tetragonal Pb2SnTiO6 (No. 87); r2SCAN meta-GGA (remark: doubtful); hole mass (harmonic mean over directions) 0.702 m_e
rhombohedral InAl4P5 (No. 160), under uniaxial strain of +1% in the [0001] direction; DFT (PBEsol); hole mass (harmonic mean over directions) 0.359 m_e; energy relative to the unstrained cell 0.902 meV/atom; uniaxial stress, positive in tension 1.375 GPa